First-principles data

formula, system, theory, remark, Hf 4f binding energy shift with respect to the pristine bulk [eV], initial-state term of ΔEB(Hf 4f) (defective minus perfect crystal) [eV], core-hole screening component of the hafnium 4f XPS chemical shift vs. the defect-free crystal [eV]
monoclinic HfO2, "Zr_Hf, charge 0, atom: Hf with 7 O at 2.04 to 2.25 Å, 4.0 Å from the defect", r2SCAN ΔSCF, "such values missed their lab check, which had only other elements; the frozen core may make Hf's shifts 10 to 20% too large", -0.01, -0.01, 0.00